Calculated properties

Formula, Case, Theory, Remark, "Orders of magnitude in uptake-rate ratio, TiN(100) over Si3N4, at 150 °C", "Orders of magnitude in uptake-rate ratio, TiN(100) over Si3N4, at 250 °C"
"clean TiN(100) vs. amorphous Si3N4 (4.3 NH2/nm², 4.3 NH/nm²)", "initial uptake of RuO4 after the inhibitor ethanol (100 Pa; a full layer wherever it stays), precursor partial pressure 10 Pa", transition-state theory on optB88-vdW//r2SCAN+rVV10 (no better than guessing on published processes), "r2SCAN+rVV10 missed its lab check on sticking probabilities; first steps on ideal surfaces, not a film's selectivity; one patch of a glass that a learned potential made; the slab has a lower form; this approach missed its lab check on selectivity; uptake on Si3N4 is rough; uptake on TiN(100) is rough", 7.9, 7.3